Computed values

DFT-r2SCAN predicts that Pt2MoTa (space group P4/mmm) has an average Bader volume per Ta atom of 12.7 Å³, an average Bader volume per Mo atom of 13.9 Å³ and an average Bader volume per Pt atom of 17.9 Å³. DFT-r2SCAN gives PtCoV6 (space group Pm-3) a shear modulus of 114 GPa, a Young's modulus of 293 GPa, a negative ratio of transverse to axial strain of 0.28, a mass per unit volume of 8.89 g cm⁻³, a B of 223 GPa and a universal anisotropy index A^U of 0.27. DFT-r2SCAN predicts that Rh4Ni3Si (space group I4/mmm) has a minimum nickel–rhodium bond distance d_min of 2.49 angstrom and a minimum rhodium–silicon bond distance d_min of 2.49 angstrom. DFT-r2SCAN gives Zn13Ru (space group C2/m) an imaginary part of the interband dielectric function at 0.5 eV of 68, an imaginary part of the interband dielectric function at 0.75 eV of 43, an imaginary part of the interband dielectric function at 1 eV of 38, an imaginary part of the interband dielectric function at 1.25 eV of 34, an imaginary part of the interband dielectric function at 1.5 eV of 32 and an imaginary part of the interband dielectric function at 2 eV of 30.